DFT results

With r²SCAN, we obtain for Mo6V (10-11) (#166) (7.5 Å thick film) a DOS near E_F (about ±0.2 eV) of 0.816 states/eV per atom.
With HSE, we obtain for ZrNi2Cu (I4/mmm) a computed E_g of 0.00 eV.
Calculations on SnTe8TiZr2 (#12) with PET-MAD-S 1.6 (machine-learned potential) (remark: doubtful: it includes the strain energy of another functional's geometry) yield a ΔH_mix relative to Zr3TiTe8 (R-3m) and Sn3TiTe8 (R-3m) of 9.568 meV atom⁻¹.
With HSE, we obtain for neutral Mg_Y in Au2CuMg3Y3 (#157) (supercell size: 27 atoms) a DOS near E_F (about ±0.4 eV) of 0.619 states/eV per atom.
With GGA-PBEsol, we obtain for ordered Al1.5Ga2.5C3 (#6) (remark: doubtful: two programs disagree under PBEsol) an onset energy of strong light absorption (abs. coeff. 10/μm) of 2.716 eV.
Calculations on Ta_Zr in Al2Ir2MnNiZr2 (#115) (on 1 of 8 sublattice sites) with PET-OMat-S (machine-learned potential) yield an energy of substitution of 0.17 eV.
With r²SCAN, we obtain for Hf3N2Sc (#164) a DOS near E_F (about ±0.4 eV) of 0.648 states/eV per atom.
With HSE, we obtain for F3Ir (10-10) (#167) (5.7 Å thick film) a computed E_g of 1.61 eV.
With optPBE-vdW, we obtain for Ge_In in InPb3Zr5 (#193) (on 1 of 4 sublattice sites) a DOS near E_F (about ±0.4 eV) of 0.677 states/eV per atom.
With MACE-MPA-0 (machine-learned potential), we obtain for neutral Va_B in BIr6Ti2 (#225) (36-site supercell, all Δμ = 0 relative to the elemental phases) an energy of formation of 0.68 eV.
Calculations on N_C (site 4 of 8) in C8MoSi3Ta4 (#156) (on 1 of 24 sublattice sites) with r²SCAN yield an energy of substitution of -1.21 eV.
With HSE, we obtain for Ni2P2Yb (#139) a computed E_g of 0.00 eV.